First-principles data

Formula; Symmetry; Theory; DOS at the Fermi level (SOC included) [per eV per atom]
Pt2TeS6; P-31m; r2SCAN+rVV10; 0.06
TiTeS; R-3m; r2SCAN+rVV10; 0.30